{"formula": "zinc selenite", "sg": "Pbca", "xc": "BLYP", "calculated least direct gap [eV]": 3.92}
{"formula": "InCsTe₂", "sg": "C2/c", "case": "geometry: r2SCAN-rVV10", "xc": "HSE06 with spin-orbit coupling", "calculated least direct gap [eV]": 2.03}
{"formula": "CsSbS₂", "sg": "P2₁/c", "case": "geometry: r2SCAN-rVV10", "xc": "DD-r²SCANH with spin-orbit coupling", "calculated least direct gap [eV]": 3.32}
{"formula": "fluorite-type strontium fluoride", "case": "structure relaxed at the r²SCAN level", "xc": "LC-ωPBE", "calculated least direct gap [eV]": 14.72}